## MgPbSn$_{4}$Se$_{6}$ (No. 10), +1.2% shear deformation between [001] and [010]
DFT (r2SCAN) results
theoretical band gap: 0.00 eV

## MgZr2O5 (Cmcm)
DD-r2SCANH results
theoretical band gap: 7.46 eV

## MgTaN$_{2}$ (No. 166)
DFT (r2SCAN) results
theoretical band gap: 0.00 eV

## Na$_{2}$Pb$_{2}$S$_{3}$ (No. 12)
LC-ωPBE results
theoretical band gap: 6.09 eV

## NbCo$_{2}$Zn (No. 225), +2.4% (001) biaxial strain, out-of-plane dimension fixed
hybrid DFT (HSE06) results
theoretical band gap: 0.00 eV

## anti-CdI2-type Ti2O (P-3m1)
hybrid DFT (HSE06) results
theoretical band gap: 0.00 eV

## MgV$_{2}$Te$_{4}$ (No. 12)
hybrid DFT (HSE06) results
remark: doubtful: the gap is so narrow that the bands may be crossed or inverted
theoretical band gap: 0.14 eV

## SnSe$_{2}$O$_{6}$ (No. 14), +2.4% (100) biaxial strain, out-of-plane dimension fixed
hybrid DFT (HSE06) results
theoretical band gap: 4.65 eV